{"formula": "grain-boundary diffusion of Ta along the (101̄3)[12̄10] symmetric tilt boundary of hcp Ru", "xc": "DFT (PBEsol)", "remark": "the same calculation in r2SCAN missed its lab check", "solute segregation energy from the preferred site in bulk ruthenium (negative for binding) [eV]": -0.61}